Q: What does r2SCAN give for an O atom (bonded to 1 In, 1 Ga and 1 Zn; 2.88 Å from the defect) at an O vacancy (charge 0; the missing O was bonded to 2 Ga and 1 Zn; nearest metals Zn at 1.5 Å, Ga at 1.5 Å, Ga at 2.6 Å, In at 3.3 Å and In at 3.8 Å) in a-InGaZnO<sub>4</sub> (low density, 5.24 g/cc) (remark: not checked against measurements; a learned potential made the glass; includes a lasting rearrangement of the glass; with the core hole its sign may differ)?
A: The initial-state oxygen 1s core-electron binding energy minus its mean value in the film without defects is 0.00 eV and the initial-state O 1s core-level shift (CLS) from the same atom's binding energy in the pristine structure is -0.25 eV.